Simulation summary

- the reaction cyclo[CCHCH2CH(O)CHCH]* + O* → cyclo[CCHCHCH(O)CHCH]* + OH* on Ru(10-15): harmonic transition-state theory on rev-vdW-DF2 (remark: this method missed its lab check on barriers) log10 of the site-normalized forward rate constant in s⁻¹ at unit coverages, 200 °C -3.5, log10 of the site-normalized forward rate constant in s⁻¹ at unit coverages, 300 °C -0.6, log10 of the site-normalized forward rate constant in s⁻¹ at unit coverages, 400 °C 1.5, log10 of the site-normalized backward rate constant in s⁻¹ at unit coverages, 300 °C -2.7